First-principles data

Q: What does rev-vdW-DF2 give for AlH adsorbed on Co(0001)?
A: The net Bader charge on the adsorbate is 0.94 e, the work function change on adsorption (one adsorbate per 0.85 nm²) is -0.08 eV and the highest harmonic wavenumber of the adsorbate is 1867 cm-1.

Q: What does HSE06 ΔSCF on r2SCAN+rVV10 geometries give for a C atom (in C6H17N2OZr; bonded to 3 H and N; C-N 1.45 Å) of the adsorbed product of the step O-Zr(NEtMe)3* + H2O → O-Zr(NEtMe)2(OH)* + HNEtMe (earlier: Zr(NEtMe)4 binds at O-H and loses NEtMe as HNEtMe) on (101)-oriented α-cristobalite SiO$_2$ with a single-silanol surface concentration of 4.9 × 10¹⁴ cm⁻² (coverage 0.61 per nm²) (remark: not checked against measurements; the product may have lower forms)?
A: The core-level C 1s binding-energy shift (relative to C bonded to 3 H and N in gaseous Zr(NEtMe)4) is 0.40 eV.

Task: estimate the a collision-limit estimate on ωB97M(2)//PBE0-D3(BJ) with Lindemann falloff result for the gas-phase reaction Cu(acac)2 → Cu(CH3C(O)CHCO)(acac) + CH3 (acac: acetylacetonate) (remark: not checked against measurements).
Answer: log10 of an upper bound on the rate constant in s⁻¹ (300 °C, in 100 Pa of N2) -4.5

Task: estimate the HISS result for missing O atom near the interface of amorphous HfO$_2$ with amorphous In$_3$GaZn$_2$O$_8$ (2.1 Å into the amorphous HfO2 from interface 2, at a site bonded to 4 Hf, Fermi level at the VBM of amorphous In3GaZn2O8, against O2 molecules) (remark: one site in one model; a lower structure may be missing; not checked against measurements).
Answer: formation energy (charge +2) -2.60 eV

Q: What does harmonic transition-state theory on rev-vdW-DF2 give for the conversion of adsorbed MoOCl$_3$ and adsorbed zinc into adsorbed MoOCl$_2$ and adsorbed ZnCl on Mo(110) (remark: this method missed its lab check on barriers; only an estimate, as no saddle converged)?
A: The log10 of the forward rate constant in s⁻¹ (200 °C, per site at unit coverages) is 5.2, the log10 of the forward rate constant in s⁻¹ (300 °C, per site at unit coverages) is 6.6, the log10 of the forward rate constant in s⁻¹ (400 °C, per site at unit coverages) is 7.5 and the log10 of the backward rate constant in s⁻¹ (300 °C, per site at unit coverages) is 8.4.

Task: estimate the r2SCAN+rVV10 result for the reaction SiMe3Cl → SiMe3* + Cl* (SiMe3Cl = chlorotrimethylsilane) on amorphous HfO$_2$ surface with an OH density of 6.7 nm⁻² (1.19 nm² cell) (remark: not checked against measurements; one patch of a glass that a learned potential made).
Answer: reaction energy (from the separated reactants to the adsorbed products, with the surface annealed) -1.61 eV

Q: What does ωB97M-V//ωB97X-D3(BJ) give for gaseous AsCl(OtBu) (name: (tert-butoxo)chloroarsenic) (remark: not checked against measurements)?
A: The adiabatic electron affinity is 1.38 eV.

Q: What does DFT-r2SCAN give for an extra Rh atom in organosilicate low-k glass (SiCOH) with one methyl group bonded to each Si (charge 0, mean over cells' lowest sites) (remark: not checked against measurements; the glass is a bond-switching model)?
A: The solution energy (against bulk Rh) is 3.23 eV and the solution energy (against a free Rh atom) is -2.18 eV.

Task: estimate the DD-RSH-CAM + a hydrogenic model with r2SCAN's band mass result for F replacing O in alpha-gallium sesquioxide (R-3c) (remark: the host's gap may be too wide; this method missed its lab check).
Answer: transition level above valence band (+1/0) 5.89 eV and transition level below conduction band (+1/0) 0.02 eV

Task: estimate the HSE06 on r2SCAN geometries result for In-doped Si$_3$Ge (P-4m2, 6.25% of Ge sites substituted, 7.5×10²⁰ cm⁻³) (ordered alloy, periodic array of neutral dopants, at the undoped r2SCAN lattice, no spin-orbit coupling) (remark: not checked against measurements).
Answer: Fermi level below the valence band edge (undoped host with as many holes in rigid bands) 0.277 eV and density of states at the Fermi level (undoped host with as many holes in rigid bands) 4.4e+21 per eV per cm³

Task: estimate the r2SCAN+rVV10 result for the band of the symmetric N-H stretch of NH2 bonded to Si (one mode per cell) at the reacting site before the step N-MoF5* + N2H4 → N-MoF4(NHNH2)* + HF (earlier: MoF6 binds at N-H and loses F as HF; one surface proton had also moved) on β-phase Si$_3$N$_4$ (0001) surface with areal densities of 6.0 NH$_2$/nm² and 6.0 NH/nm² (1.5 nm² cell).
Answer: mean length of the stretching bonds 1.012 Å and Cartesian force constant between the bond's two atoms (along the bond) 41.8 eV/Å²

Q: What does DFT-r2SCAN give for interstitial H in HfN (Fm-3m) (under 1 bar of H2, if no compound forms) (remark: not checked against measurements)?
A: The log10 of the solubility in H atoms per host atom (100 °C) is -23.7, the log10 of the solubility in H atoms per host atom (400 °C) is -14.8 and the log10 of the solubility in H atoms per host atom (800 °C) is -10.7.